Simulation summary

structurally amorphous Ir50Ta50, melt-quench model, fixed atomic positions; LDA + Kubo-Greenwood on PBEsol geometries (remark: the same calculation in r2SCAN missed its lab check on glasses; a learned potential made the glass); ρ0 165 μΩ-cm
structurally amorphous Ru72W18N10, melt-quench model, fixed atomic positions; LDA + Kubo-Greenwood on PBEsol geometries (remark: the same calculation in r2SCAN missed its lab check on glasses; a learned potential made the glass); ρ0 111 μΩ-cm
CoSi2 (Fm-3m), randomly placed Ar atoms on Co sites, 5.8 per 100 lattice sites, or 17% of the Co sites, atoms at rest, averaged over directions; PBEsol + Kubo-Greenwood (remark: the lattice partly rebuilt itself on relaxing; a cell changed shape, which a film might not allow); residual electrical resistivity 258 μΩ-cm; residual electrical resistivity normalized by defect concentration 45 μΩ cm per % of sites
AlRu (Pm-3m), antisite disorder, long-range order 0.91, with 1 for full order and 0 for random, initialized ferromagnetically, frozen ions, averaged over directions, 1/ρ = 1/ρ↑ + 1/ρ↓; r2SCAN + Kubo-Greenwood on PBEsol geometries (remark: not checked against measurements; spin mixing could raise it; this functional tends to overestimate metals' moments); residual electrical resistivity 42.4 μΩ-cm
AlNi (Pm-3m), randomly placed Nb atoms on Al sites, defect site fraction 2.8/100 overall, 6% on Al sites, FM initial guess, static ions, mean over x, y and z, σ = σ_↑ + σ_↓; LDA + Kubo-Greenwood on PBEsol geometries (remark: spin mixing could raise it); residual electrical resistivity 38.9 μΩ-cm; residual electrical resistivity normalized by defect concentration 14 μΩ cm per % of sites
structurally amorphous Ta72N18O10, melt-quench model, fixed atomic positions; LDA + Kubo-Greenwood on PBEsol geometries (remark: the same calculation in r2SCAN missed its lab check on glasses; a learned potential made the glass); ρ0 187 μΩ-cm
structurally amorphous Ti60Al15C25, melt-quench model, fixed atomic positions; LDA + Kubo-Greenwood on PBEsol geometries (remark: the same calculation in r2SCAN missed its lab check on glasses; some light atoms bonded to each other; a learned potential made the glass); ρ0 202 μΩ-cm
Rh (Fm-3m), randomly placed Ar atoms on Rh sites, 2.9 per 100 lattice sites, atoms at rest, averaged over directions; r2SCAN + Kubo-Greenwood on PBEsol geometries; residual electrical resistivity 11.5 μΩ-cm; residual electrical resistivity normalized by defect concentration 4.0 μΩ cm per % of sites
amorphous Ru36Al54N10, melt-quenched, atoms at rest; r2SCAN + Kubo-Greenwood on PBEsol geometries (remark: this method missed its lab check on glasses; the true value may be far higher, owing to localization; a learned potential made the glass); ρ0 347 μΩ-cm
structurally amorphous Mo36Si24O40, melt-quench model, fixed atomic positions; LDA + Kubo-Greenwood on PBEsol geometries (remark: the same calculation in r2SCAN missed its lab check on glasses; the true value may be far higher, owing to localization; glasses richer in Si come out far too low; its elements have begun to separate, so it may depend on the cell's size; a learned potential made the glass); ρ0 536 μΩ-cm
Cu (Fm-3m), randomly placed Ag atoms on Cu sites, 25.0 defects per 100 lattice sites, static lattice, directionally averaged; PBEsol + Kubo-Greenwood; residual electrical resistivity 1.4 μΩ-cm; residual electrical resistivity normalized by defect concentration 0.056 μΩ cm per % of sites
Al2La (Fd-3m), randomly placed La vacancies, 5.9 per 100 lattice sites, or 18% of the La sites, atoms at rest, averaged over directions; LDA + Kubo-Greenwood on PBEsol geometries; residual electrical resistivity 97.0 μΩ-cm; residual electrical resistivity normalized by defect concentration 16 μΩ cm per % of sites
Co2Si (Pnma), randomly placed interstitial O atoms, c = 3.1/100 per lattice site, FM starting guess, static ions, averaged over current directions, 1/ρ = 1/ρ_↑ + 1/ρ_↓; LDA + Kubo-Greenwood on PBEsol geometries (remark: not checked against measurements; may be somewhat high, as the method gives the perfect crystal a resistivity too; spin mixing could raise it; unreliable and perhaps mostly an artifact, as the method gives even the perfect crystal a sizable resistivity; the host has few or slow carriers, so it may be off severalfold; any ferromagnetism of this host is weak, and may not be real); residual electrical resistivity 128 μΩ-cm; residual electrical resistivity normalized by defect concentration 41 μΩ cm per % of sites
ScAl3 (Pm-3m), randomly placed Ru atoms on Al sites, 4% of Al sites, equivalent to 2.9 per 100 total lattice sites, no thermal vibrations, isotropic average; PBEsol + Kubo-Greenwood; residual electrical resistivity 65.1 μΩ-cm; residual electrical resistivity normalized by defect concentration 23 μΩ cm per % of sites
structurally amorphous Ti48C12N40, melt-quench model, fixed atomic positions; LDA + Kubo-Greenwood on PBEsol geometries (remark: the same calculation in r2SCAN missed its lab check on glasses; some light atoms bonded to each other; a learned potential made the glass); ρ0 278 μΩ-cm
RuSi (Pm-3m), randomly placed Cl atoms on Si sites, 12% of Si sites, equivalent to 6.1 per 100 total lattice sites, no thermal vibrations, isotropic average; r2SCAN + Kubo-Greenwood on PBEsol geometries; residual electrical resistivity 93.2 μΩ-cm; residual electrical resistivity normalized by defect concentration 15 μΩ cm per % of sites
AlY (Cmcm), randomly placed Y vacancies, 12% of Y sites, equivalent to 6.2 per 100 total lattice sites, no thermal vibrations, isotropic average; r2SCAN + Kubo-Greenwood on PBEsol geometries (remark: even the perfect host changes shape in PBEsol, so it may not keep this structure; the lattice partly rebuilt itself on relaxing; a cell changed shape, which a film might not allow); residual electrical resistivity 169 μΩ-cm; residual electrical resistivity normalized by defect concentration 27 μΩ cm per % of sites
CoSi (P213), randomly placed interstitial O atoms, c = 6.2/100 per lattice site, FM starting guess, static ions, averaged over current directions, 1/ρ = 1/ρ_↑ + 1/ρ_↓; LDA + Kubo-Greenwood on PBEsol geometries (remark: not checked against measurements; spin mixing could raise it; unreliable and perhaps mostly an artifact, as the method gives even the perfect crystal a sizable resistivity; the host has few or slow carriers, so it may be off severalfold); residual electrical resistivity 419 μΩ-cm; residual electrical resistivity normalized by defect concentration 67 μΩ cm per % of sites
structurally amorphous Mo60Si15O25, melt-quench model, fixed atomic positions; LDA + Kubo-Greenwood on PBEsol geometries (remark: the same calculation in r2SCAN missed its lab check on glasses; a learned potential made the glass); ρ0 223 μΩ-cm
ZrN (Fm-3m), randomly placed Mo atoms on Zr sites, 2.9 per 100 lattice sites, or 6% of the Zr sites, atoms at rest, averaged over directions; LDA + Kubo-Greenwood on PBEsol geometries; residual electrical resistivity 25.5 μΩ-cm; residual electrical resistivity normalized by defect concentration 8.8 μΩ cm per % of sites
Ir (Fm-3m), randomly placed Mg atoms on Ir sites, 5.8 defects per 100 lattice sites, static lattice, directionally averaged; PBEsol + Kubo-Greenwood (remark: spin-orbit coupling, which is left out, would probably raise it); residual electrical resistivity 24.0 μΩ-cm; residual electrical resistivity normalized by defect concentration 4.2 μΩ cm per % of sites
CuAl2 (I4/mcm), randomly placed Ag atoms on Al sites, 6.2 per 100 lattice sites, or 9% of the Al sites, atoms at rest, averaged over directions; LDA + Kubo-Greenwood on PBEsol geometries; residual electrical resistivity 16.4 μΩ-cm; residual electrical resistivity normalized by defect concentration 2.6 μΩ cm per % of sites
ZrSi2 (Cmcm), antisite disorder, LRO parameter 0.49, ordered = 1, random = 0, no phonons, orientation-averaged; LDA + Kubo-Greenwood on PBEsol geometries (remark: not checked against measurements; the lattice partly rebuilt itself on relaxing; a cell changed shape, which a film might not allow; not fully relaxed); residual electrical resistivity 170 μΩ-cm